First-principles data

rhombohedral Ga2NAs(11-20) slab in R3m, No. 160, d_slab = 7.1 Å by PBE+D3 (remark: doubtful: it includes the strain energy of another functional's geometry) -> surface energy 0.36 J/m²
trigonal YHfZr2 in P3m1, No. 156, neutral Hf_i, vs. pure elements, 48 atoms/cell by PBE -> formation energy 2.68 eV